Computed values

the first intermediate in the aqueous cleavage of the Si-O bond of SiF3-OAl(OH)2(H2O) (a cluster model of a silicate of Al) by H3PO4, 3 further explicit waters, etchant at 1 mol/L, associative path; at this point: adduct | B3LYP-D4/C-PCM | Si–O_LG distance (LG: leaving group) 1.597 angstrom
monoclinic HfO2 in P21/c, W on Hf's site next to a vacancy of O, charge -2, spin 1, on the O site with 3 Hf at a mean 2.08 Å, about C1 symmetry, nucleus: O with 3 Hf at 2.08 to 2.22 Å and 1 W at 2.18 Å, 2.18 Å from the atom with the most spin | r2SCAN on HSE06 geometries (remark: the ground state is unsure; in a test radical the isotropic part was over 25% off the all-electron value) | isotropic ¹⁷O hyperfine constant A_iso -2.92 MHz | axial component of the ¹⁷O hyperfine tensor, (A∥ − A_iso)/2 -3.04 MHz
Ru(101̄5) surface reaction Ru(cymene)(chd)* → Ru(cyclo[C(CH(CH₂)(CH₃))CHCHC(CH₃)CHCH])(chd)* + H* in the presence of 5.9 NH per nm², 1.69 nm² cell, chd: 1,3-cyclohexadiene, cymene: p-cymene | RPBE//rev-vdW-DF2 (remark: the layer rearranges into a higher form than its reference, and a lower one may exist; an adsorbate's ring lies on the surface, and has nearly left its metal; an adsorbed state may be short-lived; the search may have missed a lower arrangement of the layer; a lower path, on which other bonds change too, may exist; the reactant is unbound in this method, so this means little) | activation energy (E_a) relative to the adsorbed reactant state 1.19 eV
In-Ga-Zn oxide (amorphous, 4:1:1 metal atomic ratio), O atom (bonded to 3 In and 1 Ga; 2.39 Å from the defect) at interstitial H (charge -1; as a hydroxyl; nearest metals In at 2.6 Å, In at 2.7 Å, In at 2.8 Å, Zn at 3.2 Å and In at 3.2 Å) | r²SCAN (remark: such values missed their lab check; a learned potential made the glass; it may ionize in a larger cell; metals trap two of the electrons, and in HSE06 such forms are almost never as stable as charge +1) | ¹⁷O QCC (C_Q) -4.92 MHz | quadrupolar asymmetry parameter η_Q 0.53
aqueous conversion of [Co(C6H6NO6)(H2O)2]⁻ (distorted octahedral, quartet, ligand bound by 1 amine N and 3 carboxyl O) to [Co(C6H6NO6)(H2O)3]⁻ (capped octahedral, quartet, ligand bound by 1 amine N and 3 carboxyl O), balanced by liquid water; ligand, in any protonation state: nitrilotriacetate | PBE0-D3(BJ)/SMD//B3LYP-D4 with no outer waters (remark: not checked against measurements) | standard Gibbs free energy change at 25 °C 17.9 kJ mol⁻¹
ordered Hf₀.₅Zr₀.₅O₂ in Pc, No. 7, N-for-O substitution neighboring an Y-for-Zr substitution (N_{O}–Y_{Zr}), polar orthorhombic phase, Hf and Zr in alternate (001) planes, charge +1, spin 1/2, on the O site with 2 Hf and 1 Zr at a mean 2.11 Å, about C1 symmetry, nucleus: O with 2 Zr at 2.04 to 2.12 Å and 1 Hf at 2.20 Å, 2.61 Å from the atom with the most spin | PBEsol on HSE06 geometries | isotropic ¹⁷O hyperfine constant A_iso -5.03 MHz | axial component of the ¹⁷O hyperfine tensor, (A∥ − A_iso)/2 -5.94 MHz | quadrupolar coupling constant χ of oxygen-17 1.15 MHz | spin density integrated over the atom's Voronoi cell 0.038 electrons
amorphous indium zinc oxide with an atomic In:Zn ratio of 5:1, Zn atom (bonded to 4 O; 3.98 Å from the defect) at interstitial H (charge -1; as a hydroxyl; nearest metals Zn at 2.2 Å, In at 2.4 Å, In at 2.5 Å, In at 2.7 Å and In at 3.1 Å) | LAK on r2SCAN geometries (remark: such values missed their lab check; a learned potential made the glass; the structure isn't a minimum in HSE06; it may ionize in a larger cell; metals trap two of the electrons, and in HSE06 such forms are almost never as stable as charge +1; includes a lasting rearrangement of the glass) | ⁶⁷Zn quadrupolar coupling constant C_Q 18.6 MHz
wurtzite-structure GaN with 8.33% of its cation sites occupied by Cr, stress-free, one quasi-random Ga44Cr4N48 cell, uniform polarization reversal through the layered hexagonal structure | HSE06 on r2SCAN+rVV10 geometries | calculated bandgap (at the transition state) 2.5 eV
amorphous gallium zinc oxide with an atomic Ga:Zn ratio of 2:1, O vacancy holding one H (charge 0; as H on metal; the missing O was bonded to 2 Ga and 1 Zn; nearest metals Zn at 1.7 Å, Ga at 1.8 Å, Ga at 2.2 Å, Zn at 3.8 Å and Zn at 3.8 Å) | HSE (remark: not checked against measurements; a learned potential made the glass; the structure isn't a minimum in HSE06; it may ionize in a larger cell) | excess energy over the mean of the next higher and next lower charge states (positive means never the ground state) 0.62 eV
amorphous LaAlO3, reaction Al-O + H2O → Al-OH + H-O of one molecule with one Al-O bond, lowest found in a search over such bonds | rev-vdW-DF2 on r2SCAN+rVV10 geometries (remark: barely checked against measurements; a learned potential made the glass; probably about 0.2 eV too low, to judge by coupled cluster on molecules; the search is unsure in glasses with a metal; the molecule may have easier ways to react; the attacked bond doesn't fully break; the energy may include a settling of the glass) | E(TS) − E(free molecule) − E(empty glass) -0.08 eV
(001)-oriented anatase TiO₂ after surface hydroxylation (4.7 × 10¹⁴ terminal OH groups/cm²), C atom (in CH3O3S; bonded to 3 H and S) of the adsorbed product of the step OH* + MeSO3H → O3SMe* + H2O, coverage 0.78 per nm² | r2SCAN+rVV10 (remark: the real surface's full reconstruction is left out; the product may have lower forms) | bond length d(C-H) 1.09 angstrom | bond length d(C-S) 1.76 angstrom | height relative to the topmost heavy atom of the surface before adsorption 1.9 angstrom
wurtzite ZnO in P63mc, Li on Zn's site next to S on O's site, charge 0, spin 1/2, about Cs symmetry, nucleus: Zn with 3 O at 1.93 to 1.95 Å and 1 S at 2.30 Å, 2.3 Å from the atom with the most spin | DD-PBE0 on HSE06 geometries (remark: this charge is never the stable one; the isotropic part lacks core polarization) | isotropic part of the zinc-67 hyperfine coupling -14.3 MHz | ⁶⁷Zn anisotropic hyperfine constant b (A∥ = a + 2b) 2.20 MHz
IrCl(CO)₃* on Si-terminated IrSi(011) (b < a < c) at a preadsorbed H coverage of 10.2 nm⁻², 1.57 nm² cell | r2SCAN+rVV10//rev-vdW-DF2 (remark: the same calculation in rev-vdW-DF2 missed its lab check on clean surfaces; the layer rearranges into a higher form than its reference, and a lower one may exist; an adsorbed state may be short-lived; it may split as it lands) | coverage-induced change in adsorption energy from the clean surface (positive if weaker) 0.94 eV
adsorbed Al2 cluster on the basal plane of monolayer 1T-HfS₂, lowest flat-lying form | r2SCAN+rVV10 | minimum Al-Al interatomic distance in the cluster 3.41 angstrom | shortest adsorbate–S(surface) distance 2.58 angstrom | net Bader charge of the cluster 1.88 e | net Hirshfeld spin moment of the cluster 0.0 Bohr magnetons | cluster–support adhesion energy, E_adh (gas-phase cluster fixed in the adsorbed geometry as reference, positive for binding) 3.40 eV
clean Co(0001), reaction NMe2* → NMe* + CH3* (ligand's decomposition on a metal; following HNMe2 → NMe2* + H), 0.84 nm² cell | rev-vdW-DF2//r2SCAN+rVV10 (remark: not checked against measurements) | activation energy 1.26 eV | reverse barrier 1.73 eV
InGaZnO₄ (amorphous), reaction Zn-O + HCl → Zn-Cl + H-O of one molecule with one Zn-O bond, mean over 3 typical bonds | r2SCAN on r2SCAN+rVV10 geometries (remark: the same calculation in r2SCAN+rVV10 missed its lab check on reaction energies; a learned potential made the glass; the search is unsure in glasses with a metal; many such bonds gave no path; at some sites the attacked bond doesn't fully break; at some sites it includes a lasting rearrangement of the glass) | overall reaction energy from the free gas molecule and guest-free glass to the product (negative if downhill) 1.04 eV
F⁻-induced Si–Ge bond scission in the SiGe model cluster Si(SiH₃)₂(OH)-GeH₃ in water, 3 further explicit waters, etchant at 1 mol/L, associative path | PBE0-D3(BJ)/SMD//B3LYP-D4 (remark: this method missed its lab check; the change with temperature is unreliable; a lower path may exist; ωB97M-V's barriers for Ge and SiGe are far above those from measured etch rates) | lg(k/s⁻¹) per bond from Eyring theory at 80 °C and c(etchant) = 1 mol/L 3.3
clean AlAs(110), gain peak (mostly the umbrella of CH3 bonded to C; the lower in wavenumber of 2 such) in the infrared difference spectrum (after less before, reacting groups only, field normal to the surface, 20 cm-1 line width) of the step AsH2C(CH3)3(g) → AsHC(CH3)3* + H* (at two bonded surface atoms (bare Al and bare As)), 1.4 nm² cell | r2SCAN+rVV10 (remark: not checked against measurements; the product may have lower forms) | infrared intensity per cell of a single line as high as the gain peak 2.6 km/mol
non-polar orthorhombic (Pbcn) Hf0.5Zr0.5O2 with N on 3.12% of the anion sites and F on 3.12% of the anion sites, stress-free, one quasi-random Hf16Zr16O60N2F2 cell | r²SCAN (remark: not checked against measurements) | relative energy with respect to the ferroelectric Pca2_1 phase 68.8 meV per formula unit
reaction MoF6(g) + 7 Si2Cl6(g) → MoSi2(s) + 21/2 SiCl4(g) + 3/2 SiF4(g) | r2SCAN+rVV10//rev-vdW-DF2 (remark: this method missed its lab check, putting depositions too far uphill) | reaction energy (electronic) -9.07 eV | reaction free energy ΔG(T = 200 °C, p_i = 1 bar for each gas) -11.18 eV | reaction free energy ΔG(T = 300 °C, p_i = 1 bar for each gas) -11.57 eV | reaction free energy ΔG(T = 400 °C, p_i = 1 bar for each gas) -11.94 eV
amorphous gallium zinc oxide with an atomic Ga:Zn ratio of 1:1, Ga atom (bonded to 4 O; 1.83 Å from the defect) at an O vacancy (charge +2; the missing O was bonded to 3 Ga; nearest metals Ga at 1.8 Å, Ga at 2.2 Å, Ga at 2.5 Å, Zn at 2.9 Å and Zn at 3.8 Å) | LAK on r2SCAN geometries (remark: such values missed their lab check; a learned potential made the glass; includes a lasting rearrangement of the glass) | ⁷¹Ga C_Q -14.9 MHz
reaction Rh(Me-amd)(CO)2* + O* → Rh(CH3NC(CH3)NCH2)(CO)2* + OH* on Rh(111) precovered with 10.2 O per nm², 1.57 nm² cell, Me-amd: N,N'-dimethylacetamidinate | rev-vdW-DF2 (remark: this method missed its lab check on clean surfaces' barriers; the barrier may be too high, as the path starts above the reactants' lowest state) | E_act vs. separately adsorbed reactants 1.28 eV
diffusion of the interstitial O along the Σ7 (321)[-111] symmetric tilt grain boundary in CsCl-type RuAl | r²SCAN (remark: not checked against measurements) | migration barrier along [1̄11] 1.04 eV | migration barrier along [14̄5] 1.73 eV | minimum migration barrier over directions, relative to the bulk value -0.56 eV | migration barrier in the easiest direction minus the bulk's, plus the segregation energy -1.55 eV
amorphous In2O3, reaction In-O + H2 → In-H + H-O of one molecule with one In-O bond, at one 2.11 Å bond picked for a low transition state, with the attacked In bonded to 5 O, and the leaving O to 4 In at angles of 105°, 109° and 121° to the bond | r2SCAN+rVV10 (remark: this method missed its lab check on reaction energies; a learned potential made the glass; other bonds change too; the search is unsure in glasses with a metal; reducing the cations instead may be far more favourable; the molecule falls apart with no barrier; the attacked bond doesn't fully break) | ΔG_rxn (25 °C, each gas at 1 bar) 0.26 eV | ΔG_rxn (400 °C, each gas at 1 bar) 0.76 eV | ΔG_rxn (900 °C, each gas at 1 bar) 1.43 eV